Calculated properties

Compound; Symmetry; Theory; Electronic density of states near the Fermi level (within about 0.4 eV) [states/eV per atom]; Spin polarization ratio near the Fermi energy [%]; max. atomic spin moment ms [Bohr magnetons]
tetragonal FeCoPtNi; I-4m2; DFT (r2SCAN); 0.687; -59.65; 3.147